Simulation summary

formula & symmetry & theory & remark & formation energy [eV per atom] & lab value \\
\hline
sodium aluminum double tungstate & P$\bar{3}$m1 & LDA & doubtful: it includes the strain energy of another functional's geometry & -2.61 & - \\
HgF & F-43m & SevenNet-l3i5 (machine-learned potential) & doubtful: it includes the strain energy of another functional's geometry & -0.89 & HgF (I4/mmm): formation enthalpy -242 kJ/mol, or -1.25 eV/atom \\
Yb-Pd-Pt compound YbPd$_2$Pt & P4/mmm & r2SCAN & doubtful & -0.76 & - \\
C$_{18}$H$_{16}$Cl$_2$N$_4$O$_2$S$_2$ & P$\bar{1}$ & LDA & doubtful: it includes the strain energy of another functional's geometry & -0.20 & - \\
GaAl$_4$As$_2$Sb$_3$ & I$\bar{4}$m2 & PBEsol & - & -0.18 & - \\
HfV3In2C2 & P3m1 & optB86b-vdW & doubtful: it includes the strain energy of another functional's geometry & -0.45 & - \\
YCoMn & Pmma & r2SCAN & doubtful: a missing or small moment may come from starting with too little spin, or none & 0.24 & - \\
Ru-Cu-Al compound RuCuAl$_3$ & I4mm & r2SCAN & - & -0.48 & - \\
magnesium lanthanum iridium germanide (MgLaIrGe$_2$) & C2 & HSE06 & doubtful: it includes the strain energy of another functional's geometry & -0.75 & - \\
Pt-Ni-Al-Co compound Pt$_4$NiAl$_2$Co$_3$ & Amm2 & MACE-MPA-0 (machine-learned potential) & - & -0.45 & - \\
chromium molybdenum iron arsenide (CrMoFe$_2$As$_4$) & Pm & HSE06 & - & -0.21 & - \\
lead magnesium selenide (Pb$_2$MgSe$_3$) & Immm & r2SCAN & - & -0.89 & - \\
InGa$_2$BSb$_4$ & P$\bar{4}$m2 & MACE-MPA-0 (machine-learned potential) & - & 0.08 & - \\
YRu$_2$BP & Cmcm & r2SCAN & - & -0.82 & - \\
Y6Rh2Al5GaGe4 & Amm2 & r2SCAN+D3(BJ) & - & -0.98 & - \\
Y-Pd-Al compound YPd$_5$Al$_2$ & I4/mmm & SevenNet-0 (machine-learned potential) & - & -0.95 & - \\
barium carbide (Ba$_2$C$_3$) & Pnnm & PBEsol & - & 0.00 & - \\
Rh-Ni-Ag-Ir compound RhNiAgIr$_3$ & Amm2 & LDA & doubtful: it includes the strain energy of another functional's geometry & 0.42 & - \\
divanadium phosphide & Pnma & PET-OMat-S (machine-learned potential) & - & -0.80 & - \\
MgZn5Te6 & P3m1 & HSE06 & doubtful: it includes the strain energy of another functional's geometry & -0.67 & - \\
CeNiMg & P-62m & PBEsol & - & -0.16 & - \\
iron nickel sulfide (Fe$_3$NiS$_6$) & R$\bar{3}$ & PET-OMat-S (machine-learned potential) & - & -0.34 & - \\
U-Nb compound U$_2$Nb & I4/mmm & optPBE-vdW & - & 0.11 & - \\
Ba-Mg compound Ba$_5$Mg & P4/mmm & r2SCAN+SOC & - & 0.01 & - \\